First-principles data

BiIrS (P213) by r2SCAN meta-GGA → calculated density 12.15 g/cm³, energy above the convex hull of competing phases -29 meV atom⁻¹, energy of cohesion 4.44 eV atom⁻¹; vs lab value: density 12.41 g/cm³ (pyrite type, 298 K, ordered, X-ray density)
CsZnAmSe2S (Cmcm) by r2SCAN meta-GGA → calculated density 5.81 g/cm³, energy above the convex hull of competing phases -1 meV atom⁻¹, energy of cohesion 3.59 eV atom⁻¹